At the r²SCAN level, orthorhombic PtCa2P (space group Amm2, orthorhombic) shows a cell length a of 4.323 angstrom, a b lattice parameter of 4.326 angstrom, a lattice parameter c of 9.818 angstrom, a density of 5.539 g/cm³ and a mean nearest-neighbour distance of 2.649 angstrom.